Simulation summary

DFT (PBEsol) gives WNi2 (P6/mmm) an E_f of -0.08 eV atom⁻¹.

vdW-DF-C09 gives CaCu2Se2 (P-3m1) an E_f of -0.84 eV atom⁻¹.